Calculated properties

LAK on r2SCAN geometries predicts that an O atom (bonded to 1 In and 2 Ga; 2.72 Å from the defect) at interstitial H (charge -1; as H on metal; nearest metals Ga at 1.6 Å, Zn at 1.7 Å, Ga at 3.1 Å, Ga at 3.1 Å and Ga at 3.1 Å) in amorphous InGaZnO4 of low density (5.53 g/cm³) (remark: such values missed their lab check; a learned potential made the glass; usually not the lowest form at this charge) has a quadrupole coupling C_Q of ¹⁷O of 5.30 MHz.